Simulation summary

Calculations on zirconium substituting for lanthanum (ZrLa) in tetragonal MgLaCu2Al [I-4m2, No. 119] (1 in 5) with r2SCAN+rVV10 yield a density of states within about 0.4 eV of the Fermi level of 0.688 states/eV per atom. With HSE06, we obtain for YSc7 [Fm-3m] a density of states within about 0.4 eV of the Fermi level of 1.418 states/eV per atom. With HSE06, we obtain for a neutral palladium-site vacancy (VPd) in tetragonal LaPdGaN [P4/nmm, No. 129] (32-atom cell) a density of states within about 0.4 eV of the Fermi level of 0.285 states/eV per atom. With PBEsol, we obtain for a neutral Pt vacancy (next to 6 Au and 6 Pt) in Pt3Au2 [P-3m1] (35-atom cell) a density of states within about 0.4 eV of the Fermi level of 0.985 states/eV per atom.